Computed values

| formula | case | theory | remark | ΔE_B(In 1s, initial state) with respect to the pristine-film In average [eV] | initial-state contribution to the In 1s binding energy shift, referenced to the same atom with no defect present [eV] |
|---|---|---|---|---|---|
| amorphous indium-zinc oxide (1:1 In:Zn) | In atom (bonded to 5 O; 3.67 Å from the defect) at an O vacancy with one H 3.6 Å away (charge -1; as H on metal; the missing O was bonded to 1 In and 3 Zn; the metals nearest to the vacant site are In at 2.0 Å, Zn at 2.1 Å, In at 2.4 Å, In at 2.6 Å and Zn at 3.1 Å) | r2SCAN | not checked against measurements; a learned potential made the glass; it may ionize in a larger cell; metals trap two of the electrons, and in HSE06 such forms are almost never as stable as charge +1; without the cell's charged background, about 0.2 eV higher per unit of positive charge; with the core hole its sign may differ | 0.24 | 0.09 |